formula	symmetry	system	method	remark	result
B2 RuAl	Pm-3m	substitutional Mo on the Ru site (Mo_{Ru}), 1 in 16	optB88-vdW	doubtful: it includes the strain energy of another functional's geometry	substitutional energy 1.13 eV
monoclinic ordered CdSe0.75Te0.25	Pc	substitutional P on the Se site (P_{Se}) (site 1 of 3), 1 in 12	PET-OMat-S (machine-learned potential)	-	substitutional energy 1.53 eV
orthorhombic Rb2AuBi	Cmcm	substitutional Mn on the Au site (Mn_{Au}), 1 in 8	DFT (r2SCAN)	-	substitutional energy 1.17 eV
rhombohedral Sc4Pd2AuIn	R-3m	-	r²SCAN+SOC	doubtful: it includes the strain energy of another functional's geometry	E_form -0.82 eV per atom
monoclinic Cs3RbTeSSe4	Cm	-	MACE-MPA-0 (machine-learned potential)	-	modulus of rigidity (Hill average) 5.46 GPa; E_VRH 14.14 GPa; highest phonon frequency at q = 0 for the cell used in the calculation 330.5 cm^-1; enthalpy of mixing ΔH_mix from the Cm end members Rb4TeSSe4 and Cs4TeSSe4 3.515 meV per atom; VRH Poisson's ratio 0.295; longitudinal sound speed in the polycrystalline material 2.197 km s⁻¹
tetragonal Ba2Au7Bi	P-4m2	substitutional Cd on the Bi site (Cd_{Bi}), 1 in 4	DFT (PBEsol)	-	DOS within ~0.4 eV of EF 0.351 states/eV per atom
L12 MnPd3	Pm-3m	(111) surface, 8.9 Å film	DFT (r2SCAN)	-	net magnetization 1.26 Bohr magnetons per atom
orthorhombic HfSe2	Pca21	-	WC	-	orientationally averaged effective hole mass (harmonic average) 0.265 m_e
tetragonal Zr2MgTi5Ru4	I4mm	close pair	DFT (PBEsol)	-	DOS within ~0.4 eV of EF 0.729 states/eV per atom; pair binding energy (negative = bound) 0.245 eV
MgTa3B8	P6/mmm	-	optB88-vdW	-	DOS within ~0.4 eV of EF 0.242 states/eV per atom
rhombohedral La2SeF2Cl2	R-3m	-	PET-MAD-S 1.6+D3(BJ) (machine-learned potential)	-	volume per atom 22.2 Å³ per atom
tetragonal Ti3CrPt12	P4/mmm	-	DFT (r2SCAN)	-	DOS within ~0.4 eV of EF 0.561 states/eV per atom; spin polarization around the Fermi energy 29.39 %; largest local spin magnetic moment μ_spin 3.520 μB
trigonal YCu3P2	P-3m1	(11-20)-oriented surface, 3.9 Å film	hybrid DFT (HSE06)	-	E_vac − E_VBM 4.61 eV
Mg2GeO4	Imma	Ga substituting for Ge, 1 in 4	r²SCAN+D3(BJ)	-	net magnetic moment of the simulation cell (spin only) 1 μB; largest local spin magnetic moment μ_spin 0.166 μB
orthorhombic ordered Sb2Se0.5Te2.5	Imm2	(100)-oriented surface, 4.3 Å film	hybrid DFT (HSE06)	doubtful: it includes the strain energy of another functional's geometry	surface energy per unit area 0.06 J m⁻²
rock salt HfN	Fm-3m	substitutional Sb on the Hf site (Sb_{Hf}), 1 in 27	DFT (PBEsol)	-	substitutional energy 7.23 eV
rhombohedral Rb2Au6SnSi	R3m	-	revTPSS	doubtful: it includes the strain energy of another functional's geometry	enthalpy of mixing ΔH_mix from the R3m end members RbAu3Si and RbAu3Sn -6.801 meV per atom
WMo2STeSe4	Cm	-	hybrid DFT (HSE06)	-	calculated band gap 1.36 eV
tetragonal Sc4WRu5	P4/mmm	(101)-oriented surface, 12.3 Å film	DFT (r2SCAN)	-	DOS within ~0.2 eV of EF 0.639 states/eV per atom
monoclinic Ba2NiB2O6	C2/m	(100)-oriented surface, 12.3 Å film	rMS-RPBEl	-	electron affinity 1.82 eV
tetragonal Y4Ag	I4/mmm	(101)-oriented surface, 6.9 Å film	WC	-	DOS within ~0.2 eV of EF 1.761 states/eV per atom
hexagonal GaAl5	P-6m2	-	DFT (PBEsol)	-	E_form 0.03 eV per atom
rhombohedral Ni3AuBi8	R-3	(0001)-oriented surface, 7.5 Å film	hybrid DFT (HSE06)	doubtful: it includes the strain energy of another functional's geometry	surface energy per unit area 0.70 J m⁻²
hexagonal HfPtGa	P-62c	substitutional Ta on the Hf site (Ta_{Hf}), 1 in 12	DFT (r2SCAN)	-	substitutional energy 1.42 eV
rhombohedral Mg4Ag3	R-3	neutral missing Mg atom (v_{Mg}) (next to 6 Ag and 8 Mg), 28-atom cell, Ag-rich	OFR2	doubtful: it includes the strain energy of another functional's geometry	defect formation enthalpy ΔHf 0.08 eV
monoclinic Li3BiO4	P2/c	-	hybrid DFT (HSE06)	-	calculated energy gap between occupied and unoccupied states 3.069 eV
tetragonal ordered GaP0.2As0.8	I-4m2	(100)-oriented surface, 4.0 Å film	DFT (PBEsol)	-	surface energy per unit area 0.58 J m⁻²
CaMg2Cu4	I4/mmm	(100) surface, 9.9 Å film	r²SCAN+rVV10	-	work function 4.05 eV
monoclinic Sn2Zr3Se8	C2/m	-	DFT (PBEsol)	-	Debye temperature ΘD from the average sound velocity 190.5 K
rhombohedral Ca2LaN2	R-3m	(11-20)-oriented surface, 5.5 Å film	r²SCAN+SOC	-	surface energy per unit area 1.11 J m⁻²
tetragonal ordered Sn0.0625Ge0.9375	P-42m	substitutional In on the Ge site (In_{Ge}) (site 1 of 6), 6.67% In	OFR2	-	DOS within ~0.4 eV of EF 0.157 states/eV per atom
monoclinic Pd8AuZn2	C2/m	(001)-oriented surface, 17.8 Å film	r²SCAN+SOC	-	work function 4.64 eV